First-principles data

r2SCAN ΔSCF on r2SCAN+rVV10 geometries gives an Al atom (bonded to O and 2 C, and to 2 Ru of the surface) of intact adsorbed AlMe2(OiPr) on clean (110) surface of RuAl (at a coverage of 1.00/nm²) (remark: not checked against measurements; at best metastable, as a reacted form is lower) a core-level Al 2p3/2 binding-energy shift (relative to Al bonded to O and 2 C in gaseous AlMe2(OiPr), after adding the adsorbate-free surface's work function) of -1.98 eV, an initial-state part of the Al 2p3/2 shift (relative to Al bonded to O and 2 C in gaseous AlMe2(OiPr), after adding the adsorbate-free surface's work function) of 0.88 eV and a final-state (screening) part of the Al 2p3/2 shift (relative to Al bonded to O and 2 C in gaseous AlMe2(OiPr), after adding the adsorbate-free surface's work function) of -2.86 eV.
rev-vdW-DF2//r2SCAN+rVV10 gives the reaction NH3(g) → N(surface) + 3/2 H2(g) on N-covered Mo(110) at a coverage of 7.2 N atoms/nm², starting from the clean surface (surface unit cell of 0.84 nm²) (remark: r2SCAN+rVV10 missed its lab check) a ΔEr averaged over coverage from 0 to this value of -0.93 eV.
transition-state theory on rev-vdW-DF2//r2SCAN+rVV10 gives the reaction Mo(NMe2)4 → C8H23MoN4* + H* (by C-H scission, on the surface's metal atoms; Mo(NMe2)4 = tetrakis(dimethylamido)molybdenum) on bare TiN(100) slab (lateral cell area 1.16 nm², under 10 Pa of gas) (remark: this method missed its lab check on sticking probabilities; assumes that the H is carried off; crowded by its periodic images; other bonds change too; the path was followed in a higher electronic state) a base-10 logarithm of the per-site net rate in s⁻¹ at 150 °C, assuming no competing reactions of 4.2, a base-10 logarithm of the per-site net rate in s⁻¹ at 250 °C, assuming no competing reactions of 4.1, a base-10 logarithm of the per-site net rate in s⁻¹ at 350 °C, assuming no competing reactions of 4.1 and a base-10 logarithm of the per-site net rate in s⁻¹ at 450 °C, assuming no competing reactions of 4.1.
ωB97M-V/SMD//B3LYP-D4 predicts that the fifth transition state in the aqueous cleavage of the Si-N bond of Si(NH2)3-NHSi(CH3)3 (a cluster model of SiCN) by H3PO4 (3 further explicit waters, etchant at 1 mol/L, associative path; at this point: H transfer) has a bond order (Wiberg) of the Si–N linkage to the departing fragment of 0.83, an IAO net charge q(Si) of the central atom of 1.75 e and an IAO atomic charge on the departing N atom of -1.17 e.
optB88-vdW//rev-vdW-DF2 predicts that the reaction 3 Al(CH3CH(CH2)CH3)3(g) + Ti(N(CH3)2)3Cp(g) → Al3Ti(s) + 9 CH3C(CH2)CH3(g) + 3 CH3NCH2(g) + 5/2 C2H4(g) + 7/2 H2(g) (remark: this method missed its lab check, putting depositions too far uphill) has an electronic energy change of the reaction, ΔE of 10.96 eV, a ΔG at 200 °C with each gas at 1 bar of -0.73 eV, a ΔG at 300 °C with each gas at 1 bar of -2.85 eV and a ΔG at 400 °C with each gas at 1 bar of -4.98 eV.
HSE06+rVV10 on r2SCAN+rVV10 geometries predicts that one Li atom on free-standing monolayer InSe with one Se vacancy in the upper face (where it lands from above, in a periodic sheet of 63 atoms) has a HOMO energy relative to the vacuum level on the atom's side of -4.66 eV and an E_LUMO − E_vac (atom side) of -3.97 eV.
HSE06 on r2SCAN geometries gives a Zn atom (bonded to 4 O; 3.58 Å from the defect) at an O vacancy holding one H (charge -1; as H on metal; the missing O was bonded to 2 In, 1 Ga and 1 Zn; nearest metals Ga at 2.0 Å, In at 2.2 Å, In at 2.2 Å, Zn at 2.3 Å and In at 3.4 Å) in amorphous 5:1:3 indium-gallium-zinc oxide (remark: such values missed their lab check; a learned potential made the glass; it may ionize in a larger cell; metals trap two of the electrons, and in HSE06 such forms are almost never as stable as charge +1) a zinc-67 quadrupolar coupling C_Q of 29.0 MHz.
PBEsol + Landauer transport gives the Σ73 (661)[1-10] symmetric tilt grain boundary in fcc Al (remark: the same calculation in r2SCAN missed its lab check) a Sharvin-corrected specific resistance of 0.251 fΩ m², a ⟨R⟩, average electron reflection probability of 26.7 % and a Landauer conductance per unit area of 1.064 ×10¹⁵ S/m².
PBE0-D3(BJ)/SMD//B3LYP-D4 gives the reaction [Al(OH)₃–NH₂]⁻(aq) + OH⁻(aq) (Al–N cleavage, cluster model of AlN in base) (3 additional explicit water molecules, 1 M etchant, hydrolysis) (remark: this method missed its lab check; continuum solvation is poor at so high a charge; includes the metal's uptake of water; the metal may hold too few waters) a free energy of the pre-reaction complex with respect to the isolated reactants at 25 °C of -6.1 kJ/mol, a relative Gibbs free energy of the Al–N cleavage TS at 25 °C (separated reactants = 0) of 1.6 kJ/mol and a G(product complex) − G(separated reactants) at 25 °C of -27.5 kJ/mol.
r2SCAN meta-GGA predicts that P on Hf's site in monoclinic HfO2 in P21/c (net spin 1 μB at charge 0 and 0 μB at charge -1) (remark: one charge is never the lowest (negative U); such values missed their lab check) has a reorganisation energy λ for q = 0, starting at the q = -1 equilibrium geometry of 1.13 eV, a mean number of phonons emitted (Huang–Rhys factor) on relaxing in charge state 0 from the charge -1 geometry of 24, an effective vibrational quantum ħΩ at charge 0 along the generalized coordinate Q between charge states 0 and -1 of 42 meV, a reorganisation energy λ for q = -1, starting at the q = 0 equilibrium geometry of 1.28 eV, a mean number of phonons emitted (Huang–Rhys factor) on relaxing in charge state -1 from the charge 0 geometry of 26 and an effective vibrational quantum ħΩ at charge -1 along the generalized coordinate Q between charge states 0 and -1 of 43 meV.
ωB97M-V//ωB97X-D3(BJ) gives gaseous BBr3(py) (name: tribromo(pyridine)boron) an energy change of the cation on relaxation from the neutral geometry of -0.53 eV and a change in anion energy upon geometry optimization from the neutral structure of -0.33 eV.
r2SCAN-D4//ωB97X-D3(BJ) gives gaseous NiH(dmap) (name: (1-dimethylamino-2-propoxo)hydridonickel) (remark: the singlet is spin-contaminated, so the true gap may differ much) an electronic energy difference (singlet minus triplet) of 0.37 eV.